With r2SCAN, we obtain for a NiGe/AlP(110) stack an energy per unit interface area of 1.25 J m-2. With r2SCAN+rVV10, we obtain for an orthorhombic MoO<sub>3</sub>(100)/orthorhombic CaCl<sub>2</sub>(110) junction a W<sub>sep</sub> of 0.30 J m-2, a d<sub>min</sub> (film–substrate) of 2.45 Å and an interface dipole of -0.57 eV. Calculations on a Mn<sub>3</sub>Al gate electrode on a-ZrO<sub>2</sub> with r2SCAN with HSE06 band edges (remark: a learned potential made the glass; doubtful) yield an E<sub>F</sub> − E<sub>v</sub> at the interface of 3.985 eV. Calculations on the interface between Au(111) and X2 oxyorthosilicate-structured Y<sub>2</sub>SiO<sub>5</sub>(−111) with r2SCAN+rVV10 yield an equilibrium interfacial distance d<sub>0</sub> of 2.23 Å.